Simulation summary

[DFT-HSE06] MoGaO3 (C2/c), (110) surface, 13.4 Å film (remark: not the ground state): surface energy per unit area = 1.1 J/m2
[r2SCAN+rVV10] Ru4Ni (Immm), (001) surface, 13.1 Å film: surface energy per unit area = 3.2 J/m2
[r2SCAN+D3(BJ)-ATM] MgCdZn2Se4 (Cm), (010) surface, 4.1 Å film (remark: doubtful: it includes the strain energy of another functional's geometry): surface energy per unit area = 0.4 J/m2
[optB86b-vdW] tetragonal BaCaSb(1 0 0) slab (P4/nmm), 12.3 Å slab (remark: doubtful: it includes the strain energy of another functional's geometry): surface energy per unit area = 0.6 J/m2
[PET-OMat-S (machine-learned potential)] tetragonal Ta3VW2(1 1 0) slab (P4/mmm), 4.5 Å slab: surface energy per unit area = 2.5 J/m2
[DFT-r2SCAN] tetragonal In5AsSb4(1 0 0) slab (I-4), 10.2 Å slab (remark: doubtful: the cells may differ in a second way, such as a distortion that only some of them made, so their differences needn't come from the stated change): surface energy per unit area = 0.6 J/m2
[DFT (LDA)] tetragonal Cd5Se3Te2(1 0 0) slab (I-4m2), 6.6 Å slab (remark: doubtful: it includes the strain energy of another functional's geometry): surface energy per unit area = 0.4 J/m2
[r2SCAN+rVV10] tetragonal Co4Cu(1 0 0) slab (I4/m), 8.2 Å slab (remark: doubtful: it includes the strain energy of another functional's geometry): surface energy per unit area = 2.8 J/m2
[DFT-HSE06] tetragonal magnesium boron nitride (Mg3BN3) (P4/mmm), (1 1 0) surface plane, 10.9 Å slab: surface energy per unit area = 0.8 J/m2
[r2SCAN+SOC] alpha-RhBi2(0 1 0) slab, 13.6 Å slab (remark: doubtful: it includes the strain energy of another functional's geometry): surface energy per unit area = 0.7 J/m2
[DFT-r2SCAN] Cd6Se5Te (P31m), (10-10) surface, 19.6 Å film: surface energy per unit area = 0.3 J/m2
[optB88-vdW] tetragonal TaPd2(0 0 1) slab (I4/mmm), 16.7 Å slab: surface energy per unit area = 2.2 J/m2
[r2SCAN+rVV10] monoclinic MnPd10(0 0 1) slab (C2/m), 11.8 Å slab (remark: doubtful: it includes the strain energy of another functional's geometry): surface energy per unit area = 2.2 J/m2
[MACE-MPA-0 (machine-learned potential)] orthorhombic ruthenium monoboride (RuB) (Immm), (1 0 0) surface plane, 7.2 Å slab: surface energy per unit area = 2.6 J/m2
[MACE-MPA-0 (machine-learned potential)] Hf2In5 (P4/mbm), (100) surface, 5.1 Å film: surface energy per unit area = 0.9 J/m2
[MACE-MPA-0 (machine-learned potential)] monoclinic HfV2O6(1 1 0) slab (C2/m), 6.5 Å slab: surface energy per unit area = 0.5 J/m2
[PBEsol+D3] orthorhombic MgCd2S2Se(1 0 0) slab (Imm2), 10.4 Å slab (remark: doubtful: it includes the strain energy of another functional's geometry): surface energy per unit area = 0.7 J/m2
[r2SCAN+SOC] rhombohedral Au6AgSn8(10-11) slab (R-3), 13.1 Å slab (remark: doubtful: it includes the strain energy of another functional's geometry): surface energy per unit area = 0.4 J/m2
[DFT-r2SCAN] orthorhombic Rb2NiSb2(1 0 0) slab (Cmcm), 11.0 Å slab: surface energy per unit area = 0.3 J/m2
[HSEsol+SOC] hexagonal CuGe(10-10) slab (P6_3/mmc), 13.1 Å slab (remark: doubtful: it includes the strain energy of another functional's geometry): surface energy per unit area = 1.0 J/m2
[DFT-PBEsol] rhombohedral MgZr3Rh4(11-20) slab (R-3m), 9.1 Å slab: surface energy per unit area = 1.6 J/m2
[SCAN] trigonal potassium chromium disulfide (KCrS2) (P-3m1), (10-10) surface plane, 12.4 Å slab (remark: doubtful: it includes the strain energy of another functional's geometry): surface energy per unit area = 0.5 J/m2
[DFT-r2SCAN] tetragonal AuAlS2(1 0 1) slab (P4_2/m), 16.7 Å slab: surface energy per unit area = 0.4 J/m2
[DFT-r2SCAN] HfTiMoNi (P4mm), (110) surface, 11.2 Å film: surface energy per unit area = 2.2 J/m2